{"compound": "fluorinated rutile SnO2 (110) facet with 9.3 × 10¹⁴ F atoms/cm²", "system": "reaction Sn(Me2amd)* + F* + H(Me2amd)(g) → Sn(Me2amd)2* + HF(g) (Me2amd = N,N'-dimethylacetamidinate) at a top Sn atom (originally bonded to 5 O and 1 F), A = 1.29 nm² per surface cell", "method": "rev-vdW-DF2//r2SCAN+rVV10", "remark": "not checked against measurements; a state may be metastable; sensitive to the slab's thickness", "ligand uptake energy (negative = exothermic) [eV]": 0.62}
{"compound": "a-In–Ga–Zn–O with cation ratio In:Ga:Zn = 2:3:1", "system": "O vacancy with one H 2.3 Å away (charge 0; as H on metal; the missing O was bonded to 2 In and 1 Ga; the metals nearest to the vacant site are Ga at 1.6 Å, In at 1.9 Å, In at 3.3 Å, In at 3.4 Å and Ga at 3.6 Å)", "method": "HSE06", "remark": "not checked against measurements; a learned potential made the glass", "relative energy E_rel (zero at the mean of the two neighboring charge states, positive for a never-stable form) [eV]": 1.17}